Calculated properties

r²SCAN+rVV10 gives orthorhombic BiPdTe [No. 31] a states at the Fermi level of 0.52 per eV per atom.

r²SCAN gives orthorhombic Ta₅NiRu₆ [No. 71] a states at the Fermi level of 0.52 per eV per atom.